Calculated properties

Formula, Space group, Functional, States at the Fermi level [per eV per atom]
Y4BiS2, Cmcm, r2SCAN+rVV10, 0.31
Yb2PI, R-3m, r2SCAN+rVV10, 0.68
CaCu5-type YbNi5, -, DFT (r2SCAN), 1.52
SrLaSe2, R-3m, r2SCAN+rVV10, 0.44
BaLaIn2Sn2, P-3m1, DFT (r2SCAN), 0.38
Zr3MnNi8, R3m, DFT (r2SCAN), 0.59
GdIr2, Fd-3m, DFT (r2SCAN), 0.45
Sr2NiRh3Sn4, P-4m2, DFT (r2SCAN), 0.67